Fe3Al13 [R3c] | r2SCAN meta-GGA | ħω_p 1.94 eV | root-mean-square Fermi velocity 2.17 ×10⁵ m/s | ρ0λ product 32.7 ×10⁻¹⁶ Ω m² | lowest plasma frequency ωp 1.67 eV | maximum plasma energy ħω_p 2.40 eV | product of resistivity and electron mean free path along the most favourable axis 22.2 ×10⁻¹⁶ Ω m²
SmScO3 [Pnma] | r2SCAN meta-GGA | K0 177 GPa
Ca2 La1 O6 Ta1 [R-3] | r2SCAN meta-GGA | elastic constant C15 -13.6 GPa
Al7 Cu2 Y3 [R-3m] | r2SCAN meta-GGA | average atomic basin volume of yttrium from Bader analysis 16.8 Å^3 | average atomic basin volume of copper from Bader analysis 22.1 Å^3 | average atomic basin volume of aluminum from Bader analysis 17.8 Å^3